When a Ga atom (bonded to 5 O; 3.35 Å from the defect) at an O vacancy holding one H (charge -1; as H on metal; the missing O was bonded to 2 In and 2 Ga; nearest metals Ga at 1.6 Å, Ga at 1.7 Å, In at 2.5 Å, In at 2.9 Å and In at 3.5 Å) in In-Ga-Zn oxide (amorphous, 3:2:1 metal atomic ratio) is calculated with r2SCAN meta-GGA (remark: not checked against measurements; a learned potential made the glass; metals trap two of the electrons, and in HSE06 such forms are almost never as stable as charge +1; includes a lasting rearrangement of the glass; without the cell's charged background, about 0.2 eV higher per unit of positive charge; with the core hole its sign may differ), the Ga 1s binding energy shift in the initial-state approximation, relative to the Ga mean in the pristine film is 0.28 eV and the defect-induced initial-state shift in the Ga 1s binding energy of the same atom is -0.20 eV.
When a Ga atom (bonded to 4 O; 3.45 Å from the defect) at interstitial H (charge +1; as a hydroxyl; nearest metals Zn at 2.4 Å, Zn at 2.4 Å, Zn at 2.6 Å, Ga at 2.7 Å and Zn at 2.7 Å) in amorphous Ga-Zn-O with Ga:Zn = 1:1 is calculated with r2SCAN meta-GGA (remark: not checked against measurements; a learned potential made the glass; includes a lasting rearrangement of the glass; without the cell's charged background, about 0.2 eV higher per unit of positive charge; with the core hole its sign may differ), the Ga 1s binding energy shift in the initial-state approximation, relative to the Ga mean in the pristine film is 0.07 eV and the defect-induced initial-state shift in the Ga 1s binding energy of the same atom is -0.08 eV.
When a Ga atom (bonded to 5 O; 3.65 Å from the defect) at an O vacancy holding one H (charge +1; as H on metal; the missing O was bonded to 3 Ga; nearest metals Ga at 1.9 Å, Ga at 2.0 Å, Ga at 2.1 Å, Ga at 3.0 Å and Ga at 3.5 Å) in amorphous Ga-Zn-O with Ga:Zn = 5:1 is calculated with r2SCAN meta-GGA (remark: not checked against measurements; a learned potential made the glass; without the cell's charged background, about 0.2 eV higher per unit of positive charge; with the core hole its sign may differ), the Ga 1s binding energy shift in the initial-state approximation, relative to the Ga mean in the pristine film is -0.55 eV and the defect-induced initial-state shift in the Ga 1s binding energy of the same atom is -0.42 eV.
We ran r2SCAN meta-GGA on a Ga atom (neighbours O at 1.79, 1.82 and 1.84 Å; H at 1.63 Å; nearest metal In at 3.06 Å; 1.63 Å from the defect) at interstitial H (charge -1; as H on metal; nearest metals Ga at 1.6 Å, In at 1.9 Å, Ga at 2.9 Å, Ga at 3.3 Å and In at 3.6 Å) in amorphous In-Ga-O with In:Ga = 1:2 (remark: not checked against measurements; a learned potential made the glass; usually not the lowest form at this charge; without the cell's charged background, about 0.2 eV higher per unit of positive charge; with the core hole its sign may differ) and found that its Ga 1s binding energy shift in the initial-state approximation, relative to the Ga mean in the pristine film is -0.32 eV and its defect-induced initial-state shift in the Ga 1s binding energy of the same atom is 0.11 eV.